Simulation summary

Pt substituting for Fe in MnFeIrAl [R3m] (1 in 8) was studied in mBEEF (remark: doubtful: it includes the strain energy of another functional's geometry), where its substitutional energy equals -0.23 eV. Within r2SCAN+SOC, CaSr<sub>6</sub>Ba<sub>2</sub> (100) [C2/m] (6.2 Å film) (remark: doubtful) is found to have a near-Fermi-level density of states (DOS, window half-width ≈ 0.2 eV) of 1.915 states/eV per atom. Within HISS, K<sub>2</sub>RbP (110) [Fm-3m] (11.2 Å film) is found to have an IP of 2.56 eV. A (001) slab of lakargiite (calcium zirconate) (5.6 Å film) was studied in HSE03, where its IP equals 6.40 eV. NiCo<sub>5</sub>Se<sub>8</sub> [I-4m2] was studied in HSE06 (remark: doubtful: the cells may be in different spin or electronic states, so their differences needn't come from the stated change), where its near-Fermi-level density of states (DOS, window half-width ≈ 0.4 eV) equals 0.401 states/eV per atom. InCuPdRh [F-43m] was studied in HSE06, where its enthalpy of formation equals -0.49 eV per atom. The H<sub>i</sub><sup>×</sup> defect in PaCs<sub>2</sub>F<sub>7</sub> [C2/c] (40-atom cell, from the pure elements) was studied in HSE06 (remark: doubtful: it includes the strain energy of another functional's geometry), where its formation energy equals 2.72 eV. Within PBEsol+DMFT, the F<sub>i</sub><sup>×</sup> defect in rubidium nickel tribromide [P6<sub>3</sub>/mmc] (30-atom cell) (remark: not the ground state) is found to have a largest persistent d-electron local moment in the paramagnet of 1.852 μ_B and a maximum equal-time d-shell moment of 1.895 μ_B. CaAu6Ga2 [P-31m] was studied in HSE06, where its near-Fermi-level density of states (DOS, window half-width ≈ 0.4 eV) equals 0.259 states/eV per atom. The Sc<sub>Hf</sub><sup>×</sup> defect in HfScN<sub>2</sub> [P6<sub>3</sub>/mmc] (32-atom cell) was studied in HSE06, where its near-Fermi-level density of states (DOS, window half-width ≈ 0.4 eV) equals 0.217 states/eV per atom. Within HSE06, CsCl<sub>2</sub> (010) [C2/m] (11.8 Å film) is found to have an electron affinity of 3.46 eV. Within HISS, Co<sub>2</sub>SrSb<sub>2</sub> (101) [I4/mmm] (12.0 Å film) is found to have a computed VBM–CBM gap of 0.00 eV.